- Cs2SrMg2S4 (space group C2/m), +1.6% biaxial strain in the (001) plane: DFT (r2SCAN) energy difference ΔE with respect to the unstrained lattice 2.956 meV atom⁻¹, direction-averaged in-plane stress σip (positive for tension) 0.968 GPa
- Mg₂SSe (space group P-4m2), uniaxially strained by +2.4% along [001], zero transverse strain: vdW-DF2 energy difference ΔE with respect to the unstrained lattice 2.862 meV atom⁻¹, uniaxial tensile stress (negative in compression) 1.413 GPa